Simulation summary

At the DFT-r2SCAN level, Ti2WPd3Ge3 (#38) shows a density ρ of 9.796 g/cm3, a mean nearest-neighbour distance of 2.537 Å, a cell parameter a of 3.769 Å, a b lattice parameter of 11.20 Å, a length of lattice vector c of 6.558 Å and an average nearest-neighbor distance at the 11-coordinate W site of 2.851 Å.